Computed values

Task: estimate the DFT-r2SCAN result for monoclinic La$_4$Ni$_5$Cu$_2$ (P2/m, No. 10).
Answer: DOS(E$_F$) 0.47 per eV per atom